{"formula": "Ta4Nb4Cr12CoNi3", "sg": "C2/m", "xc": "SevenNet-l3i5 (machine-learned potential)", "transverse elastic wave velocity in the polycrystal [km s⁻¹]": 2.543, "Debye temperature Θ_D from the average sound velocity [K]": 356.4}
{"formula": "Sn4PtIrCa2", "sg": "Amm2", "xc": "DFT-PBEsol", "transverse elastic wave velocity in the polycrystal [km s⁻¹]": 2.062, "Debye temperature Θ_D from the average sound velocity [K]": 244.1}
{"formula": "Cd2SrBaCs4As4", "sg": "I-42m", "xc": "PET-OMAD-S+D3(BJ) (machine-learned potential)", "transverse elastic wave velocity in the polycrystal [km s⁻¹]": 1.405, "Debye temperature Θ_D from the average sound velocity [K]": 146.0}
{"formula": "Cr2Hf3N5", "sg": "I4/mmm", "xc": "DFT-PBEsol", "transverse elastic wave velocity in the polycrystal [km s⁻¹]": 3.740, "Debye temperature Θ_D from the average sound velocity [K]": 563.1}
{"formula": "Zn2Hg2S2TeSe", "sg": "Cm", "xc": "Stillinger-Weber (force field)", "transverse elastic wave velocity in the polycrystal [km s⁻¹]": 1.926, "Debye temperature Θ_D from the average sound velocity [K]": 220.1}
{"formula": "SnSr2BaO", "sg": "P4/mmm", "xc": "DFT-PBEsol", "transverse elastic wave velocity in the polycrystal [km s⁻¹]": 2.559, "Debye temperature Θ_D from the average sound velocity [K]": 275.7}
{"formula": "GaAl3Ge4O14", "sg": "P1", "xc": "SevenNet-l3i5 (machine-learned potential)", "transverse elastic wave velocity in the polycrystal [km s⁻¹]": 3.682, "Debye temperature Θ_D from the average sound velocity [K]": 531.8}
{"formula": "NaLiZnSe2", "sg": "C2/m", "xc": "DFT-PBEsol", "transverse elastic wave velocity in the polycrystal [km s⁻¹]": 1.988, "Debye temperature Θ_D from the average sound velocity [K]": 235.8}